First-principles data

intermediate in the aqueous cleavage of the In-N bond of In(OH)2(H2O)-NHIn(OH)2(H2O) (a cluster model of InN) by HF with H3O⁺, 3 further explicit waters, etchant at 1 mol/L, its parts already together, a path on which the metal first binds the new group; at this point: with the bond whole and a new group other than water on the metal by B3LYP-D4/C-PCM => In-N distance (bond to the leaving group) 2.198 Å, In-F distance (new bond) 2.058 Å, angle between the new bond and the bond to the leaving group 167 degrees
transition state in the aqueous cleavage of the In-N bond of In(OH)2(H2O)-NHIn(OH)2(H2O) (a cluster model of InN) by acid hydrolysis with H3O⁺, 3 further explicit waters, etchant at 1 mol/L, hydrolysis; at this point: In-N breaks and 2 H transfers by B3LYP-D4/C-PCM => In-N distance (bond to the leaving group) 3.014 Å, magnitude of the imaginary frequency 150 cm-1